Computed values

Q: What does r2SCAN+rVV10 give for the band of the wag of NH2 bonded to Hf and Si (the 4th highest in wavenumber of 4 such; one mode per cell) at the reacting site after the step N-H* + HfBr4 → N-HfBr3* + HBr on (0001) face of beta-Si3N4 carrying 6.0 NH2 sites and 6.0 NH sites per nm² (cell area 1.5 nm²) (remark: such values missed their lab check in r2SCAN+rVV10; the product may have lower forms; less sure, as it couples to atoms that were held)?
A: The ω_harm is 767 cm⁻¹.

Task: estimate the DFT (PBEsol) result for the carbon–tungsten complex (C_S–W_Mo) in 2H-molybdenum disulphide (space group P6_3/mmc) (2H polytype, at the measured lattice, charge 0, Cs symmetry, local vibrational mode: the 2nd highest of 3).
Answer: harmonic vibrational wavenumber 614 cm⁻¹

Task: estimate the DFT (r2SCAN) result for the fluorine–fluorine complex (F_i–F_i) in alpha-gallium nitride (charge -2, Cs symmetry, local vibrational mode: the highest of 3 found about its light atoms, shared by the defect's F and F, in a phonon gap) (remark: its lab check passed, but had no case like this).
Answer: harmonic vibrational wavenumber 481 cm⁻¹ and harmonic wavenumber for a supercell of 72 lattice sites with single-k-point sampling 469 cm⁻¹

Q: What does r2SCAN+rVV10 give for the band of the C-H stretch of CH2 bonded to C and Ir (mixed with the antisymmetric C-H stretch of CH3 bonded to C; the higher in wavenumber of 2 such; one mode per cell) at the reacting site after the step ZnEt* → Zn* + Et* (earlier: ZnEt2 dissociates at its bond to Et) on clean Ir(111) (cell area 1.0 nm²) (remark: such values missed their lab check in r2SCAN+rVV10; noisy force constants; the product may have lower forms)?
A: The ω_harm is 3007 cm⁻¹, the 0→1 transition wavenumber (Morse oscillator estimate) is 2859 cm⁻¹ and the vibrational wavenumber in the harmonic approximation with hydrogen exchanged for deuterium is 2222 cm⁻¹.

Q: What does PBEsol at r2SCAN's lattice give for the silicon–nitrogen complex (Si_C–N_i) in 4H-silicon carbide (4H polytype, charge +1, C1 symmetry, local vibrational mode: the 2nd highest of 5, in a phonon gap) (remark: its lab check passed, but had no case like this)?
A: The harmonic vibrational wavenumber is 693 cm⁻¹.

Q: What does r2SCAN+rVV10 give for a gain peak (mostly the Si-H stretch of SiH bonded to three Si) in the infrared difference spectrum (after less before, reacting groups only, field normal to the surface, 20 cm-1 line width) of the step SiH3CH3(g) → SiH3* + CH3* (at two bonded surface atoms (bare Si and bare Si)) on otherwise H-saturated Si(110) surface (cell area 1.3 nm²) (remark: the product may have lower forms)?
A: The ω_harm is 2137 cm⁻¹.

Task: estimate the rev-vdW-DF2 result for the band of the O-H stretch of weakly hydrogen-bonded OH bonded to Si (the lower in wavenumber of 2 such; 2 modes per cell) at the reacting site before the step Mo(CO)6 → Mo(CO)5* + CO on SiO2(101) (α-cristobalite, 4.9 single silanols/nm²) (cell area 1.6 nm²) (remark: such values missed their lab check in r2SCAN+rVV10).
Answer: intensity-weighted average harmonic wavenumber 3539 cm⁻¹

Q: What does r2SCAN+rVV10 give for the band of the antisymmetric C-H stretch of CH3 bonded to two Zn (the higher in wavenumber of 2 such; one mode per cell) at the reacting site after the step AlMe2* → AlMe* + Me* (earlier: AlMe3 monomer dissociates at its bond to Me) on bare amorphous InGaZnO4 (1.2 nm² cell) (remark: such values missed their lab check in r2SCAN+rVV10; one small patch, and a learned potential made the glass; the product may have lower forms)?
A: The ω_harm is 3099 cm⁻¹, the 0→1 transition wavenumber (Morse oscillator estimate) is 2971 cm⁻¹ and the vibrational wavenumber in the harmonic approximation with hydrogen exchanged for deuterium is 2292 cm⁻¹.

Task: estimate the r2SCAN+rVV10 result for the band of the Al-O stretch of OH bonded to two Al (one mode per cell) at the reacting site after the step O-SiMe3* + AlMe3 → O-AlMe2* + SiMe4 (earlier: SiMe3(NMe2) binds at O-H and loses NMe2 as HNMe2) on hydroxylated α-Al2O3(0001) surface with 15.3 bridging OH groups per nm² (cell area 1.4 nm²) (remark: such values missed their lab check in r2SCAN+rVV10; the product may have lower forms; less sure, as it couples to atoms that were held).
Answer: ω_harm 681 cm⁻¹

Q: What does rev-vdW-DF2 give for the band of the symmetric Ti-Cl stretch of Cl bonded to Ru and Ti (mixed with the Ti-Cl stretch of Cl bonded to two Ru and Ti; Ru-Ti stretch of Ti bonded to three Cl and Ru; one mode per cell) at the reacting site after the step TiCl4 → TiCl3* + Cl* on bare Ru(0001) (1.0 nm² cell) (remark: such values missed their lab check in r2SCAN+rVV10; the product may have lower forms)?
A: The ω_harm is 321 cm⁻¹.

Task: estimate the r2SCAN+rVV10 result for the band of the bend of OH bonded to two Hf (the 4th highest in wavenumber of 7 such; one mode per cell) at the reacting site before the step O-H* + O-Hf(OH)3* → (O)2Hf(OH)2* + H2O (earlier: HfCl4 binds at O-H and loses Cl as HCl, then H2O replaces the grafted group's Cl with OH, releasing HCl (three times)) on hydroxylated monoclinic HfO2(-111), with 2.3 terminal OH and 2.3 bridging OH per nm² (1.3 nm² cell) (remark: such values missed their lab check in r2SCAN+rVV10).
Answer: ω_harm 751 cm⁻¹

Q: What does DFT (PBEsol) give for the band of the C-H stretch of CH bonded to two C and two W (mixed with the C-H stretch of CH bonded to two C and W; one mode per cell) at the reacting site after the step aniline → NHPh* + H* (aniline dissociates at a bond to H) on clean W(110) (cell area 1.1 nm²) (remark: such values missed their lab check in r2SCAN+rVV10; the product may have lower forms)?
A: The ω_harm is 2948 cm⁻¹.

Q: What does HSE06 at r2SCAN's lattice give for the carbon–silicon complex (C_As–Si_B) in cubic boron arsenide (charge 0, C3v symmetry, local vibrational mode: the highest of 9)?
A: The harmonic wavenumber for a supercell of 64 lattice sites with single-k-point sampling is 781 cm⁻¹.